DFT results

Calculations on Th5GeS4 [I4/mmm, no. 139] with GGA-PBE yield a volume of 24.4 Å3/atom.

Calculations on Li2IrZn [F-43m, no. 216] with r²SCAN yield a volume of 13.1 Å3/atom.